First-principles data

With HSE, we obtain for Ga-site Sn with added H close to the a-SiO2/a-InGaZnO4 interface (2.6 Å from interface 1 on the amorphous InGaZnO4 side) (remark: one site in one model; not checked against measurements) an E_b (positive if bound) vs. interstitial H 6.0 Å into amorphous InGaZnO4, E_F at the valence band maximum of amorphous InGaZnO4 of -0.34 eV, a H binding energy relative to interstitial H 6.0 Å into a-InGaZnO4, positive if bound, E_F at midgap of a-InGaZnO4 of -0.34 eV and a binding energy relative to interstitial H 6.0 Å into amorphous InGaZnO4, bound positive, Fermi level at the amorphous InGaZnO4 conduction band edge of -0.34 eV.